Computed values

A magnesium–phosphorus defect pair (Mg_Si–P_Si) in α-quartz silicon dioxide (overall spin moment 0 μB when the defect charge is +1, 1 μB when it is 0, metastable arrangement when it is 0) was studied in DD-r²SCAN (remark: it has rearranged away from the named sites; a lower electronic state was found; such values missed their lab check), where its lattice relaxation energy in charge state +1, starting from the relaxed structure of charge state 0 equals 3.68 eV and its lattice relaxation energy in charge state 0, starting from the relaxed structure of charge state +1 equals 6.22 eV. A nitrogen–vacancy defect pair (N_O–V_O) in β-gallia (O sites: CN = 4 to Ga, d_avg = 2.01 Å, and CN = 3 to Ga, d_avg = 1.87 Å, M = 0 μB (q = +3), 1 μB (q = +2)) was studied in HSE (remark: a lower electronic state was found; the pair isn't bound at some charges; from an extrapolated curve; such values missed their lab check), where its lattice relaxation energy in charge state +2, starting from the relaxed structure of charge state +3 equals 3.80 eV and its Huang–Rhys factor for lattice relaxation after the charge-state change +3 → +2, evaluated in charge state +2 equals 110. Within DD-r²SCAN, C on O's site next to Sn on Hf's site in monoclinic HfO2 (P21/c) (on the O site with 3 Hf neighbours at a mean 2.08 Å, net spin 0 μB at charge +2 and 1 μB at charge +1, in a metastable form at charge +2) (remark: a lower electronic state was found; one charge is never the lowest (negative U); such values missed their lab check) is found to have a lattice relaxation energy in charge state +2, starting from the relaxed structure of charge state +1 of 1.32 eV, a Huang–Rhys factor for lattice relaxation after the charge-state change +1 → +2, evaluated in charge state +2 of 35, an effective phonon energy at charge +2, +2/+1 configuration coordinate of 33 meV, a lattice relaxation energy in charge state +1, starting from the relaxed structure of charge state +2 of 1.38 eV, a Huang–Rhys factor for lattice relaxation after the charge-state change +2 → +1, evaluated in charge state +1 of 37 and an effective phonon energy at charge +1, +2/+1 configuration coordinate of 32 meV. A rhodium-for-hafnium substitution (Rh_Hf) in ordered Hf0.5Zr0.5O2 (Pc) (overall spin moment 0 μB when the defect charge is -3, 1 μB when it is -4, metastable arrangement when it is -3) was studied in r²SCAN (remark: it has rearranged away from the named sites; one charge is never the lowest (negative U); such values missed their lab check), where its lattice relaxation energy in charge state -3, starting from the relaxed structure of charge state -4 equals 1.39 eV, its Huang–Rhys factor for lattice relaxation after the charge-state change -4 → -3, evaluated in charge state -3 equals 41, its effective phonon energy at charge -3, -3/-4 configuration coordinate equals 30 meV and its effective phonon energy at charge -4, -3/-4 configuration coordinate equals 21 meV. Within r²SCAN, a germanium–tellurium defect pair (Ge_Si–Te_Si) in diamond cubic silicon (Fd-3m) (total magnetization (μB): 0 for q = +2, 1 for q = +1) (remark: such values missed their lab check) is found to have a lattice relaxation energy in charge state +2, starting from the relaxed structure of charge state +1 of 0.02 eV, a Huang–Rhys factor for lattice relaxation after the charge-state change +1 → +2, evaluated in charge state +2 of 0.72, an effective phonon energy at charge +2, +2/+1 configuration coordinate of 34 meV, a lattice relaxation energy in charge state +1, starting from the relaxed structure of charge state +2 of 0.02 eV, a Huang–Rhys factor for lattice relaxation after the charge-state change +2 → +1, evaluated in charge state +1 of 0.70 and an effective phonon energy at charge +1, +2/+1 configuration coordinate of 32 meV. Within r²SCAN, O on C's site next to a vacancy of C in 4H-SiC (P63mc) (on the hexagonal site of C and the quasi-cubic site of C, net spin 0 μB at charge 0 and 1 μB at charge -1, in a metastable form at charge 0) (remark: such values missed their lab check) is found to have a lattice relaxation energy in charge state 0, starting from the relaxed structure of charge state -1 of 0.36 eV, a Huang–Rhys factor for lattice relaxation after the charge-state change -1 → 0, evaluated in charge state 0 of 6.4, an effective phonon energy at charge 0, 0/-1 configuration coordinate of 48 meV, a lattice relaxation energy in charge state -1, starting from the relaxed structure of charge state 0 of 0.30 eV, a Huang–Rhys factor for lattice relaxation after the charge-state change 0 → -1, evaluated in charge state -1 of 5.6 and an effective phonon energy at charge -1, 0/-1 configuration coordinate of 44 meV. Within DD-r²SCAN, interstitial aluminum (Al_i) in alpha-aluminium oxide (R-3c) (overall spin moment 0 μB when the defect charge is -1, 1 μB when it is -2, metastable arrangement when it is -1) (remark: a lower electronic state was found; from an extrapolated curve; such values missed their lab check) is found to have a lattice relaxation energy in charge state -2, starting from the relaxed structure of charge state -1 of 2.74 eV and a Huang–Rhys factor for lattice relaxation after the charge-state change -1 → -2, evaluated in charge state -2 of 49.